[r²SCAN] Y-Rh-Au-In compound Y2RhAuIn4 in Amm2: energy of formation = -0.70 eV per atom
[r²SCAN+rVV10] SbF5 in I4/m: energy of formation = -2.44 eV per atom
[r²SCAN] strontium scandium ruthenium oxide SrScRuO6 in P312: energy of formation = -2.14 eV per atom
[r²SCAN] La-Ni-Sn compound La12Ni5Sn in Immm: energy of formation = -0.31 eV per atom